First-principles data

At the HSE06 on r2SCAN geometries level, an O atom (bonded to 2 In and 2 Ga; 3.23 Å from the defect) at an O vacancy (charge 0; the missing O was bonded to 1 In, 2 Ga and 1 Zn; nearest metals Ga at 1.8 Å, In at 1.8 Å, Zn at 2.5 Å, Ga at 2.5 Å and Ga at 3.5 Å) in amorphous 3:2:1 indium-gallium-zinc oxide (remark: such values missed their lab check; a learned potential made the glass) shows a ¹⁷O quadrupole coupling constant (C_Q) of 3.07 MHz. According to LAK on r2SCAN geometries, an O atom (bonded to 3 In; 2.97 Å from the defect) at an O vacancy holding one H (charge -1; as H on metal; the missing O was bonded to 2 In and 1 Ga; nearest metals Ga at 1.5 Å, In at 2.0 Å, In at 2.6 Å, In at 3.2 Å and Ga at 3.2 Å) in In-Ga-O in the amorphous phase (In:Ga at. ratio 2:1) (remark: such values missed their lab check; a learned potential made the glass; it may ionize in a larger cell; metals trap two of the electrons, and in HSE06 such forms are almost never as stable as charge +1) has a ¹⁷O quadrupole coupling constant (C_Q) of 4.31 MHz. At the HSE06 on r2SCAN geometries level, an O atom (bonded to 2 Ga and 1 Zn; 2.69 Å from the defect) at interstitial H (charge -1; as H on metal; nearest metals Ga at 1.5 Å, Ga at 2.5 Å, Ga at 2.8 Å, Ga at 3.0 Å and Ga at 3.1 Å) in Ga-Zn-O in the amorphous phase (Ga:Zn at. ratio 2:1) (remark: such values missed their lab check; a learned potential made the glass; usually not the lowest form at this charge) shows a ¹⁷O quadrupole coupling constant (C_Q) of 5.15 MHz. According to DFT-r2SCAN, an O atom (bonded to 2 In and 1 Ga; 2.77 Å from the defect) at an O vacancy holding two H (charge +2; as one H on metal and a hydroxyl; the missing O was bonded to 2 In and 1 Ga; nearest metals Ga at 1.8 Å, In at 2.0 Å, In at 2.3 Å, In at 3.2 Å and In at 3.5 Å) in amorphous In-Ga-Zn oxide (In:Ga:Zn = 10:1:1) (remark: such values missed their lab check; a learned potential made the glass) has a ¹⁷O quadrupole coupling constant (C_Q) of 4.84 MHz and an asymmetry parameter η of the electric field gradient tensor of 0.33. According to LAK on r2SCAN geometries, an O atom (bonded to 2 In, 1 Ga and 1 Zn at 1.98 to 2.30 Å) in amorphous 2:1:3 indium-gallium-zinc oxide (melt-quench model no. 3, without defects) (remark: such values missed their lab check; a learned potential made the glass) has a ¹⁷O quadrupole coupling constant (C_Q) of -2.43 MHz. At the HSE06 on r2SCAN geometries level, an O atom (bonded to 2 In and 2 Zn; to 1 In and 2 Zn without the defect; 2.53 Å from the defect) at an O vacancy with one H 2.2 Å away (charge -1; as H on metal; the missing O was bonded to 1 In, 1 Ga and 2 Zn; the metals nearest to the vacant site are Ga at 1.7 Å, Zn at 1.8 Å, Zn at 2.3 Å, In at 2.4 Å and Zn at 2.9 Å) in amorphous InGaZnO4 (cooled at 3 K/ps) (remark: such values missed their lab check; a learned potential made the glass; metals trap two of the electrons, and in HSE06 such forms are almost never as stable as charge +1) shows a ¹⁷O quadrupole coupling constant (C_Q) of -3.46 MHz. At the r2SCAN with semicore states level, an O atom (bonded to 1 In and 3 Zn at 1.98 to 2.17 Å) in amorphous In-Zn oxide (In:Zn = 1:2) (defect-free, quenched sample 7) (remark: such values missed their lab check; a learned potential made the glass; the sign means little, as η is near 1) shows a ¹⁷O quadrupole coupling constant (C_Q) of -2.96 MHz. According to HSE06 on r2SCAN geometries, an O atom (neighbours Ga at 1.80 Å (which has 4 O), Ga at 2.03 Å (3 O), In at 2.11 Å (5 O); 3.17 Å from the defect) at an O vacancy (charge 0; the missing O was bonded to 1 In and 3 Ga; nearest metals Ga at 1.5 Å, Ga at 2.0 Å, Ga at 2.4 Å, In at 2.5 Å and Ga at 3.2 Å) in amorphous 1:4:1 indium-gallium-zinc oxide (remark: such values missed their lab check; a learned potential made the glass) has a ¹⁷O quadrupole coupling constant (C_Q) of 5.63 MHz and an asymmetry parameter η of the electric field gradient tensor of 0.29. According to LAK on r2SCAN geometries, an O atom (bonded to 3 In; 3.06 Å from the defect) at an O vacancy (charge 0; the missing O was bonded to 2 In and 2 Ga; nearest metals Ga at 1.5 Å, Ga at 1.7 Å, In at 2.5 Å, In at 2.7 Å and In at 3.6 Å) in In-Ga-O in the amorphous phase (In:Ga at. ratio 3:1) (remark: such values missed their lab check; a learned potential made the glass) has a ¹⁷O quadrupole coupling constant (C_Q) of 4.22 MHz. According to HSE06 on r2SCAN geometries, an O atom (bonded to 3 Ga; 2.94 Å from the defect) at an O vacancy holding one H (charge +1; as H on metal; the missing O was bonded to 1 In and 2 Ga; nearest metals Ga at 1.7 Å, Ga at 1.8 Å, In at 2.6 Å, Ga at 3.3 Å and In at 3.7 Å) in amorphous In-Ga oxide (In:Ga = 1:5) (remark: such values missed their lab check; a learned potential made the glass) has a ¹⁷O quadrupole coupling constant (C_Q) of 5.05 MHz. At the LAK on r2SCAN geometries level, an O atom (bonded to 1 In, 1 Ga and 1 Zn; 3.16 Å from the defect) at interstitial H (charge -1; as H on metal; nearest metals Zn at 1.6 Å, Zn at 1.8 Å, Zn at 2.9 Å, In at 3.3 Å and Ga at 3.5 Å) in amorphous 1:2:1 indium-gallium-zinc oxide (remark: such values missed their lab check; a learned potential made the glass; usually not the lowest form at this charge; includes a lasting rearrangement of the glass) shows a ¹⁷O quadrupole coupling constant (C_Q) of 5.03 MHz. According to DFT-r2SCAN, an O atom (bonded to 3 Ga; 3.76 Å from the defect) at an O vacancy holding one H (charge +1; as H on metal; the missing O was bonded to 1 Ga and 2 Zn; nearest metals Zn at 2.0 Å, Ga at 2.1 Å, Zn at 2.3 Å, Ga at 2.9 Å and Ga at 3.2 Å) in amorphous Ga-Zn oxide (Ga:Zn = 1:1) (remark: such values missed their lab check; a learned potential made the glass; the sign means little, as η is near 1) has a ¹⁷O quadrupole coupling constant (C_Q) of -4.16 MHz and an asymmetry parameter η of the electric field gradient tensor of 0.90. At the LAK on r2SCAN geometries level, an O atom (bonded to 3 In; 3.60 Å from the defect) at interstitial H (charge -1; as H on metal; nearest metals In at 1.8 Å, Zn at 2.6 Å, In at 3.1 Å, Zn at 3.1 Å and Zn at 3.1 Å) in In-Zn-O in the amorphous phase (In:Zn at. ratio 1:1) (remark: such values missed their lab check; a learned potential made the glass; usually not the lowest form at this charge) shows a ¹⁷O quadrupole coupling constant (C_Q) of 5.89 MHz. According to HSE06 on r2SCAN geometries, an O atom (neighbours Ga at 1.91 Å (which has 4 O), Ga at 1.94 Å (4 O), Zn at 2.04 Å (4 O), In at 2.28 Å (5 O); 3.13 Å from the defect) at an O vacancy holding one H (charge +1; as H on metal; the missing O was bonded to 2 In and 2 Zn; nearest metals In at 1.9 Å, Zn at 2.0 Å, Zn at 2.2 Å, In at 3.0 Å and Ga at 3.0 Å) in amorphous 1:1:4 indium-gallium-zinc oxide (remark: such values missed their lab check; a learned potential made the glass) has a ¹⁷O quadrupole coupling constant (C_Q) of -2.72 MHz and an asymmetry parameter η of the electric field gradient tensor of 0.66. At the HSE06 on r2SCAN geometries level, an O atom (bonded to 2 In and 1 Ga; 3.51 Å from the defect) at interstitial H (charge +1; as a hydroxyl; nearest metals In at 2.5 Å, Ga at 2.5 Å, Zn at 2.9 Å, In at 2.9 Å and In at 3.1 Å) in amorphous In-Ga-Zn oxide (In:Ga:Zn = 5:1:3) (remark: such values missed their lab check; a learned potential made the glass; includes a lasting rearrangement of the glass) shows a ¹⁷O quadrupole coupling constant (C_Q) of 5.16 MHz. At the DFT-r2SCAN level, an O atom (bonded to 1 In, 1 Ga and 1 Zn; 3.18 Å from the defect) at an O vacancy (charge 0; the missing O was bonded to 1 In, 2 Ga and 1 Zn; nearest metals In at 1.6 Å, Ga at 2.0 Å, Zn at 2.1 Å, Ga at 2.2 Å and Zn at 3.6 Å) in amorphous In-Ga-Zn oxide (In:Ga:Zn = 1:3:2) (remark: such values missed their lab check; a learned potential made the glass) shows a ¹⁷O quadrupole coupling constant (C_Q) of 4.60 MHz and an asymmetry parameter η of the electric field gradient tensor of 0.49.